{"compound": "3C-SiC", "space_group": "No. 216", "system": "substitutional selenium impurity at the carbon site (Se_C), q = +1, 1 unpaired spin, defect density 1e20 cm⁻³, without phonon-carrier scattering", "method": "PBEsol (partly with r2SCAN force constants) + T-matrix and Boltzmann transport", "remark": "the same calculation in r2SCAN missed its lab check on dopants that give free carriers; the defect's scattering is probably a little low; leaves out scattering by the defect's spin or reorientation; may not be converged in the phonon mesh", "lattice thermal conductivity at 300 K (free paths limited by boundaries to 20 nm) [W/(m K)]": 28.8, "lattice thermal conductivity at 300 K (free paths limited by boundaries to 100 nm) [W/(m K)]": 60.9, "lattice thermal conductivity at 300 K (free paths limited by boundaries to 1000 nm) [W/(m K)]": 98.2}